First-principles data

formula & space group & system & functional & E$_{vac}$ − E$_{F}$ [eV] \\
\hline
Mg-Zn-In compound Mg$_{6}$ZnIn$_{2}$ & P-62m, No. 189 & (10-10) slab, 7.0 Å thick layer & HSE & 3.98 \\